Calculated properties

Crystal & Symmetry & Case & Theory & Remark & Result & measured \\
\hline
In$_{7}$Te$_{10}$ & R32 & In-site Sn (SnIn) (site 1 of 3), 1 in 14 & r2SCAN & - & cell parameter a 15.31 Å; lattice parameter c 19.23 Å; mean dopant-site bond length (CN = 4) 2.950 Å; relative change in volume per atom 0.636 % & - \\
Zr3NbC2N2 & P-6m2 & neutral Zr vacancy (next to 3 C and 3 N), 32-atom cell, from the pure elements & BLYP & doubtful: it includes the strain energy of another functional's geometry & E$_{f}$ 4.36 eV & - \\
FeGe5N6O3 & P1 & close pair & r2SCAN & - & computed highest occupied to lowest unoccupied eigenvalue gap 0.432 eV & - \\
(010) V$_{3}$Al surface & Cmmm & 4.2 Å film & HSE06 & - & vacuum work function 4.80 eV & - \\
(101) Cu$_{2}$PSe$_{4}$ surface & I-42m & 4.8 Å film & r2SCAN & - & surface energy 0.24 J/m2 & - \\
(010) Sc$_{2}$AgGa$_{2}$ surface & C2/m & 6.3 Å film & PBEsol & - & computed energy band gap 0.00 eV & - \\
Sc$_{2}$Hf$_{2}$Zr & R-3m & - & MACE-MPA-0 (machine-learned potential) & without LO-TO splitting & highest Γ-point phonon frequency 123 1/cm & - \\
PtPd3Au2 & P4/mmm & (101) surface, 13.6 Å film & PBEsol & - & vacuum work function 5.19 eV & - \\
(010) ordered In$_{0.25}$Al$_{0.75}$Sb surface & Cm & 8.9 Å film & HSE12 & - & ionisation energy 5.33 eV & - \\
15R-ZnS & R3m & (11-20) surface, 3.8 Å film & LDA & - & electron affinity 3.21 eV & ZnS (phase not stated): electron affinity 3.9 eV (300 K) \\
Cd8La2LiZn & Pmm2 & - & r2SCAN & - & density of states within about 0.4 eV of the Fermi energy 0.475 states/eV per atom & - \\
V$_{6}$PtIn & Pm-3 & Pt-site Pd (Pd$_{\mathrm{Pt}}$), 1 in 4 & SCAN+rVV10 & doubtful: it includes the strain energy of another functional's geometry & energy of substitution 1.86 eV & - \\
LaInPo2 & Amm2 & (110) surface, 9.7 Å film & HISS+SOC & - & computed energy band gap 0.64 eV & - \\
BaN$_{6}$ & P2$_{1}$/m & - & rev-vdW-DF2 & - & computed energy band gap 3.80 eV & - \\
Tl$_{3}$PO$_{4}$ & P6$_{3}$ & P-site As (AsP), 1 in 4 & PBEsol & - & energy of substitution 3.84 eV & - \\
Y2CuSe & Cmcm & (100) surface, 11.6 Å film & r2SCAN+D3(BJ) & - & computed energy band gap 0.00 eV & - \\
RuRh$_{4}$ & C2/m & - & HSE06 & - & density of states within about 0.4 eV of the Fermi energy 0.879 states/eV per atom & - \\
PbNbF$_{6}$ & Fm-3m & - & optPBE-vdW & doubtful: a missing or small moment may come from starting with too little spin, or none & computed energy band gap 0.00 eV & - \\
VWAsP & Pmn2$_{1}$ & - & PBEsol & without LO-TO splitting & highest Γ-point phonon frequency 448 1/cm & - \\
(100) HfSi$_{2}$C$_{3}$ surface & Imm2 & 6.4 Å film & HLE16 & - & ionisation energy 5.17 eV & - \\
(11-20) TiWP$_{2}$ surface & P-3m1 & 11.2 Å film & SevenNet-l3i5 (machine-learned potential) & - & surface energy 1.73 J/m2 & - \\
Mg$_{2}$Ag$_{3}$In & P-3m1 & - & rVV10 & doubtful: it includes the strain energy of another functional's geometry & enthalpy of formation -0.16 eV per atom & - \\
TiTa$_{5}$W$_{6}$ & Immm & - & TM & doubtful: it includes the strain energy of another functional's geometry & enthalpy of formation -0.06 eV per atom & - \\
SrAgBi & F-43m & - & r2SCAN & - & enthalpy of formation -0.65 eV per atom & - \\